crystal; case; method; remark; ¹⁷O QCC (C_Q) [MHz]
a-InGaZnO4 (cooling rate 3 K/ps); O atom (bonded to 1 In, 1 Ga and 1 Zn at 1.86 to 2.10 Å), pristine structure from quench run 5; HSE06 on r2SCAN geometries; "such values missed their lab check; a learned potential made the glass"; 2.88